DFT results

We ran r2SCAN+rVV10 on Br-covered Ag(111) at a coverage of 4.6 Br atoms/nm², starting from the clean surface (0.86 nm² slab cell) (remark: from a provisional projection) and found that its mean ICOHP of the intact back bonds to Ag before the modification (surface Ag bonded to 1 Br of the added atoms) is -0.62 eV and its mean ICOHP of the intact back bonds to Ag after the modification (surface Ag bonded to 1 Br of the added atoms) is -0.60 eV.
We ran DFT (r2SCAN) on gallium impurity at the (10-11)[1-210] symmetric tilt boundary in hexagonal close-packed ruthenium (solute swapped for a Ru atom 1.9 Å from the plane of the boundary, one per 0.66 nm² of boundary area) (remark: this method missed its lab check) and found that its segregation energy from a substitutional site in bulk Ru (negative if bound) is -0.16 eV.
We ran HISS on a substitutional N impurity at the O site (NO) in anatase titania (I41/amd) (total magnetic moment 1 μB for q = +6 and 0 μB for q = +5, metastable configuration at q = +6) (remark: it has rearranged away from the named sites; one charge is never the lowest (negative U); an unsure charge correction) and found that its mass-weighted displacement ΔQ between the charge states (+6/+5) is 2.37 amu^½ Å and its largest displacement of an atom between the charge states (+6/+5) is 0.19 Å.
We ran PBE0-D3(BJ)/SMD//B3LYP-D4 with no outer waters on the aqueous equilibrium [TiO(H2O)5]²⁺ + C10H16N2O8 ⇌ [Ti(C10H14N2O8)(H2O)2]²⁺ + 4 H2O (ligand, in any protonation state: ethylenediaminetetraacetate) (remark: not checked against measurements, and ωB97M-V/SMD's mean absolute error on binding constants is 9.3 log units) and found that its log10 of the equilibrium constant at 25 °C is 9.7.
When one Kr atom in La2Si2O7 in the amorphous state (at rest in the lowest-energy site of one cell, centered 1.35 Å from the nearest atom of the pristine glass, shortest contact Kr–O 3.02 Å) is calculated with r2SCAN+rVV10 (remark: a learned potential made the glass; bonds of the glass change; counted from a lower form of the glass), the Bader charge of Kr is 0.00 e, the largest displacement of an atom of the glass is 2.50 Å and the strain energy of the glass is 0.35 eV.
When the dissociation of adsorbed MoCl4 into adsorbed MoCl3 and Cl on O-precovered Mo(321) (10.8 O atoms per nm²) (slab cell with a surface area of 1.11 nm²) is calculated with optB88-vdW//rev-vdW-DF2 (remark: the same calculation in rev-vdW-DF2 missed its lab check on clean surfaces' barriers; the layer rearranges into a higher form than its reference, and a lower one may exist), the energy of the transition state relative to the gas-phase reactant is -3.25 eV and the energy of the transition state less that on the clean surface, both relative to the gas is 2.58 eV.
We ran HSE06 ΔSCF on r2SCAN+rVV10 geometries on a C atom (bonded to 3 H and O) of intact adsorbed MeOH on β-Si3N4 (10-10) surface without adsorbates (θ = 0.76 nm⁻²) (remark: its lab check passed, but had no case like this; less sure, as electrons probably drifted into a level that the hole pulls down) and found that its core-level C 1s binding energy (from the vacuum level of the adsorbate-free surface, calibrated to one measured line) is 294.05 eV.
When the gas-phase dissociative ionization e⁻ + LaH(NEtMe)2 → LaH(NEtMe)⁺ (rearranged) + NEtMe + 2 e⁻ is calculated with B2GP-PLYP-D3(BJ)//ωB97X-D3(BJ) (remark: not checked against measurements), the thermochemical threshold energy at 0 K is 8.54 eV.
When polar orthorhombic Hf0.5Zr0.5O2 (space group Pca2_1) with 12.5% of the cations replaced by La and 6.25% of the anions replaced by F (no applied stress, one SQS realization with cell contents Hf14Zr14La4O60F4) is calculated with hybrid DFT (HSE06) (remark: not checked against measurements), the mean optical permittivity is 4.37.
When Ge–O bond cleavage in Ge(OH)F2-OSiH3 (a cluster model of SiGe oxide) by HF and H3O⁺ in aqueous solution (extra explicit H2O: 3, etchant: 1 mol/L, preassociated, mechanism: associative) is calculated with r2SCAN-D4/SMD//B3LYP-D4 (remark: this method missed its lab check), the Gibbs energy of the reactant complex relative to the separated reactants (25 °C) is 27.2 kJ/mol, the Gibbs energy of the first intermediate relative to the separated reactants (adduct, 25 °C) is 0.0 kJ/mol, the Gibbs energy of the second transition state relative to the separated reactants (Ge-O forms and H transfer, 25 °C) is 19.4 kJ/mol, the Gibbs energy of the second intermediate relative to the separated reactants (adduct, 25 °C) is -17.9 kJ/mol, the Gibbs energy of the third intermediate relative to the separated reactants (adduct, 25 °C) is -8.0 kJ/mol and the Gibbs energy of the fourth transition state relative to the separated reactants (Ge-O breaks, 25 °C) is 25.4 kJ/mol.
We ran HSE06 on r2SCAN geometries on an In atom (with a share of the trapped electrons; neighbours O at 2.09, 2.14, 2.16 and 2.54 Å; nearest metal Zn at 2.52 Å; 1.72 Å from the defect) at an O vacancy (charge 0; the missing O was bonded to 3 In and 1 Zn; nearest metals In at 1.7 Å, Zn at 1.9 Å, In at 2.5 Å, In at 2.6 Å and In at 3.2 Å) in amorphous In-Ga-Zn oxide (In:Ga:Zn = 2:1:3) (remark: such values missed their lab check, which had only other elements; a learned potential made the glass; includes a lasting rearrangement of the glass) and found that its quadrupole coupling C_Q of ¹¹⁵In is 414 MHz and its field-gradient asymmetry η is 0.51.
When the gas-phase dissociative electron attachment e⁻ + Mg(EtCp)F → MgF⁻ + EtCp is calculated with ωB97M-V//ωB97X-D3(BJ) (remark: not checked against measurements), the thermochemical threshold energy at 0 K is 2.08 eV.
We ran PBEsol on HSE06 geometries on S on As's site next to a vacancy of Ga in zinc-blende GaAs (F-43m) (charge 0, spin 1, about Cs symmetry, nucleus: Ga with 4 As at 2.44 to 2.47 Å, 2.44 Å from the atom with the most spin, mean of 2 alike) (remark: the ground state is unsure) and found that its net spin on the atom (in its Voronoi cell) is 0.014 electrons.
When nitrogen vacancy near the SiO2/GaN(1-100) interface (6.2 Å into the GaN from interface 1, total charge +1, reaction: the N vacancy + H2 → 2 H on its cations) is calculated with DFT (r2SCAN) (remark: one path at one site in one model; the start is hardly a minimum; not checked against measurements), the forward barrier is 0.01 eV and the reaction energy (final less initial state) is -1.96 eV.
We ran B3LYP-D4/C-PCM on the first transition state in the aqueous cleavage of the Si-Si bond of Si(OH)3-Si(SiH3)3 (a cluster model of silicon) by water (3 further explicit waters, in pure water, associative path; at this point: Si-O forms) and found that its Si-Si distance (bond to the leaving group) is 2.338 Å, its magnitude of the imaginary frequency is 110 cm-1, its Si-O distance (forming bond) is 2.292 Å and its angle between the forming bond and the bond to the leaving group is 82 degrees.
We ran DFT (r2SCAN) on Mn substituting for Co at the coincidence interface of Si-terminated CoSi2(111) with N-terminated wurtzite AlN(000-1) (most compressed Co site, solute density 1/1.10 nm⁻², coincidence cell 9:13, twist 13.9°, ε(AlN) = 0.7%, 0.7%) (remark: not checked against measurements; an idealized interface, with no sites tried inside the AlN) and found that its segregation energy from a substitutional site in bulk CoSi2 (negative if bound) is 0.03 eV.
When Al/Co-terminated CoAl(110) precovered with 6.6 CH3 per nm², with a further CH3 adsorbed (slab cell with a surface area of 0.91 nm²) is calculated with rev-vdW-DF2, the shortest bond from adsorbate C to surface Co is 2.06 Å and the longest C-H bond length within the adsorbate is 1.11 Å.
When a Hf–B defect pair (HfAl–BAl) in w-aluminum nitride (charge state -1, C1 symmetry) is calculated with RPBE at r2SCAN's lattice (remark: the ground state's spin is unsure), the mean distance from B to 3 N neighbours (for the defect's B) is 1.643 Å.
When the reaction Ta((CH3)3CN)* → Ta* + (CH3)3CN* on Al-terminated Al3Ta(110) precovered with 17.2 Al per nm² (slab cell with a surface area of 1.4 nm²) is calculated with RPBE//rev-vdW-DF2 (remark: the surface itself rearranges; an adsorbed state may be short-lived; the barrier may be far too high, as the path may not begin at the reactant's lowest pose; a lower path, on which other bonds change too, may exist; only an estimate, as no saddle converged), the reverse activation barrier from the separately adsorbed products is 1.80 eV.
We ran r2SCAN+rVV10 on W(CO)6 on bare θ-phase TaN(0001) terminating in Ta (coverage 1.12 × 10¹⁴ cm⁻², molecular state) (remark: the surface is metastable, as it has a lower form) and found that its deformation energy of the surface is 0.47 eV, its deformation energy of the adsorbate is 13.67 eV, its interaction energy of the deformed adsorbate and surface is -22.71 eV and its nonlocal dispersion term of the adsorption energy is -1.22 eV.
When F interstitial in amorphous In-Ga-Zn-O (In:Ga:Zn = 1:3:6) (mean over 3 sites with 1 In + 2 Zn around the defect's anion) is calculated with hybrid DFT (HSE06) (remark: a learned potential made the glass; not checked against measurements; a lower hop is often missed; one hop doesn't show how mobile it is), the lowest single-hop barrier (charge -1, F moves to another place) is 0.58 eV.
When the reaction O-AlEt2* + O3 → O-AlEt(CH2CH2-OOOH)* (oxidant's insertion; following O-H* + AlEt3 → O-AlEt2* + C2H6; the grafted Al is bonded to one O and one OH of the surface) on hydroxylated α-cristobalite SiO2(101) with 4.9 single silanols per nm² (in-plane supercell area 1.63 nm²) is calculated with r2SCAN+rVV10 (remark: a structure isn't fully relaxed; an electron probably moves on adsorption; its electronic state is in doubt; the surface has already gained unpaired spins), the zero-point correction to the activation barrier (from the adsorbed state) is -0.09 eV and the zero-point correction to the adsorption energy before reaction is -0.02 eV.
We ran HSE06 on r2SCAN+rVV10 geometries on polar orthorhombic Hf0.5Zr0.5O2 (space group Pca2_1) with 3.12% of the cations replaced by Sc and 1.56% of the anions replaced by F (no applied stress, one SQS realization with cell contents Zr16Hf15ScO63F) (remark: not checked against measurements) and found that its calculated band gap (counting any defect levels) is 5.69 eV.
When a single Cl-for-O substitution in an amorphous oxide with cation composition In:Ga:Zn = 1:4:1 (at an O site with original bond lengths of 1.85, 1.90 and 2.13 Å (Ga–O) and 2.20 Å (Zn–O)) is calculated with HSE06 (relaxed in HSE06) (remark: a learned potential made the glass; not checked against measurements; one site in one model), the transition level below conduction band (+1/-1) is -0.13 eV.